Simulation summary

According to LAK on r²SCAN geometries, a Zn atom (bonded to 4 O; 3.67 Å from the defect) at interstitial H (charge +1; as a hydroxyl; nearest metals In at 2.4 Å, In at 2.7 Å, Zn at 2.8 Å, Ga at 2.8 Å and In at 2.9 Å) in amorphous InGaZnO4 (remark: such values missed their lab check; a learned potential made the glass) has a ⁶⁷Zn NMR quadrupolar coupling parameter C_Q of 20.2 MHz.